First-principles data

[HSE06] orthorhombic zirconia (ZrO2) in Pca2_1, C_Zr center (remark: the carriers may be the host's own; a charge may not be stable; a further charge may be stable): upper limit of the stable charge-state range = 4 e
[r²SCAN-D4//ωB97X-D3(BJ)] the gas-phase dissociative electron attachment e⁻ + Mo(CO)2(NO) → Mo(CO)(NO)⁻ + CO (remark: not checked against measurements): E_th (thermochemical, 0 K) = 0.67 eV
[transition-state theory on ωB97M-V//r²SCAN+rVV10] pristine monoclinic HfO2(-111), ligand transfer O* + NbCl5 → O-NbCl4* + Cl*, which hands Cl to a top Hf atom (originally bonded to 6 O), 1.31 nm² cell (remark: not checked against measurements; a higher saddle may lie on the way): log10 of the rate coefficient in s⁻¹ for crossing the activation barrier from the adsorbed state, 150 °C = 7.5, log10 of the rate coefficient in s⁻¹ for crossing the activation barrier from the adsorbed state, 250 °C = 8.5, log10 of the rate coefficient in s⁻¹ for crossing the activation barrier from the adsorbed state, 350 °C = 9.1
[scalar-relativistic ωB97M-V] an isolated pair of neutral H and Co atoms, lowest electronic state found, relative to the separate atoms (remark: not checked against measurements): interaction energy at a separation of 0.25 Å = 396.0 eV, interaction energy at a separation of 0.3 Å = 257.3 eV, interaction energy at a separation of 0.35 Å = 171.9 eV, interaction energy at a separation of 0.4 Å = 117.7 eV, interaction energy at a separation of 0.45 Å = 82.49 eV, interaction energy at a separation of 0.5 Å = 59.00 eV
[r2SCAN] monoclinic gallium oxide, C_i center, net spin 1 μB at charge -1 and 0 μB at charge -2 (remark: such values missed their lab check): relaxation energy in charge state -1, from the equilibrium geometry of charge state -2 = 1.07 eV, Huang–Rhys factor in charge state -1, starting from the geometry of charge state -2 = 22, accepting-mode phonon energy ħΩ for charge state -1, along the -1/-2 configuration coordinate = 42 meV, relaxation energy in charge state -2, from the equilibrium geometry of charge state -1 = 1.11 eV, Huang–Rhys factor in charge state -2, starting from the geometry of charge state -1 = 21, accepting-mode phonon energy ħΩ for charge state -2, along the -1/-2 configuration coordinate = 46 meV
[PBEsol ΔSCF on r²SCAN+rVV10 geometries] amorphous SiO2 after drying, with 1.4 free OH/nm² and exposed, strained Si centers, surface Si atom (bonded to 3 O, and to C of the adsorbate; 1.4 Å below the adsorbate-free surface's top heavy atom) beside reacted AlMe2Cl (split into CH3AlCl (on O) and CH3 (on Si)), coverage 0.69 per nm² (remark: its lab check passed, but had no case like this; one small patch, and a learned potential made the glass; the surface is metastable, as it has a lower form; other products may be lower): Si 2p3/2 XPS binding energy referred to the vacuum level of the surface before adsorption and calibrated to a single measured peak = 108.28 eV, Si 2p3/2 CLS relative to the substrate component = -0.29 eV
[optB88-vdW//rev-vdW-DF2] the reaction CH3CH(CH2)NC(CH3)NCH(CH3)CH3* + O* → CH3CH(CH)NC(CH3)NCH(CH3)CH3* + OH* on Co(0001) (remark: not checked against measurements): reaction energy with each species adsorbed separately = 0.21 eV
[scalar-relativistic r²SCAN] B + Mg system (two neutral atoms in free space), lowest electronic state found, head-on collision, by centre-of-mass energy (remark: not checked against measurements): closest-approach distance at 1000 eV = 0.2473 Å, closest-approach distance at 3000 eV = 0.133 Å